At the DFT (PBEsol) level, orthorhombic zirconium(IV) silicate (ZrSiO4) in Cmmm, #65 shows a static permittivity of 27.9. In experiments on ZrSiO4 (phase not stated), the static permittivity is 12.6 (at 1 MHz).